Task: estimate the r2SCAN meta-GGA result for As substituting for S in CdZn3S2Te2 (P-4m2) (1 in 8).
Answer: lattice constant a 4.122 Å, lattice constant c 11.92 Å, mean distance from the doped site to its 4 nearest neighbours 2.400 Å and change in volume per atom 0.573 %

Q: What does optB88-vdW give for HfZrS2Se2 (C2/m)?
A: The mean electron mass is 0.58 electron masses.